{"formula": "Sn on Zn's site with added H near the interface of amorphous Al2O3 on amorphous InGaZn4O7", "case": "6.8 Å into the amorphous InGaZn4O7 from interface 1", "xc": "r²SCAN", "remark": "one site in one model; one charge is only metastable; the glass itself may hold the carrier; the same calculation in HSE06 missed its lab check", "thermodynamic transition level ε(+3/+2) relative to the valence band maximum of amorphous InGaZn₄O₇ [eV]": 2.29, "thermodynamic transition level ε(+3/+1) relative to the valence band maximum of amorphous InGaZn₄O₇ [eV]": 1.52}
{"formula": "defect complex of an oxygen vacancy and an added nitrogen atom near the a-HfO₂/a-InGaZn₄O₇ heterointerface", "case": "0.6 Å into the amorphous InGaZn4O7 from interface 1", "xc": "HSE", "remark": "one site in one model; a metastable level; the glass itself may hold the carrier; this method missed its lab check", "thermodynamic transition level ε(+1/0) relative to the valence band maximum of amorphous InGaZn₄O₇ [eV]": 1.80, "thermodynamic transition level ε(0/-1) relative to the valence band maximum of amorphous InGaZn₄O₇ [eV]": 1.63}